Simulation summary

## clean RuAl(110), surface Ru atom (bonded to 6 Al and 4 Ru, and to O of the adsorbate; level with the adsorbate-free surface's top heavy atom) beside intact adsorbed EtCOOH, coverage = 1.00/nm2
RPBE ΔSCF on r2SCAN+rVV10 geometries results
remark: its lab check passed, but had no case like this
E_B(Ru 3d5/2) − E_B(substrate Ru 3d5/2): 0.00 eV